Computed values

Calculations on the reaction F* + H* → HF(g) (recombinative desorption) at two bonded surface atoms (Si-F and Si-H) on H-terminated Si(110) except at the reaction site (1.25 nm² surface cell) with r2SCAN+rVV10 yield a ZPE contribution to the activation energy of -0.07 eV and a zero-point vibrational contribution to the energy of reaction to the separated products of -0.04 eV.

With r2SCAN+rVV10, we obtain for the reaction In-O-H* + Hf(NMe2)4 → In-O-Hf(NMe2)3* + HNMe2 (next cycle's ligand exchange; following O-H* + InMe3 → O-InMe2* + CH4 and then O-InMe2* + H2O → O-InMe(OH)* + CH4 and then O-InMe(OH)* + H2O → O-In(OH)2* + CH4; the grafted In is bonded to one O and one OH of the surface) on α-cristobalite SiO2(101) with 4.9 single Si-OH groups per nm² (1.63 nm² surface cell) a ΔZPE‡ (transition state minus adsorbed state) of -0.07 eV, a difference in zero-point energy between the transition state and the separated reactants of -0.04 eV, a zero-point energy correction to the adsorption energy before reaction of 0.02 eV and a zero-point correction to ΔE_rxn, from the separated reactants to the separated products of 0.04 eV.

Calculations on the reaction O-H* + HfCl4 → O-HfCl3* + HCl (first ligand exchange) on Si0.5Ge0.5(100), with OH on each dimer's Si and H on its Ge, on alternate sides of the row (1.22 nm² cell) with r2SCAN+rVV10 (remark: one random arrangement of the alloy) yield a ΔZPE‡ (transition state minus adsorbed state) of -0.14 eV, a difference in zero-point energy between the transition state and the separated reactants of -0.11 eV, a zero-point energy correction to the adsorption energy before reaction of 0.03 eV and a zero-point correction to ΔE_rxn, from the separated reactants to the separated products of -0.11 eV.